ordered Mg0.5Cd0.5Te (R3m); HSE06 hybrid DFT; average volume per atom 35 Å^3/atom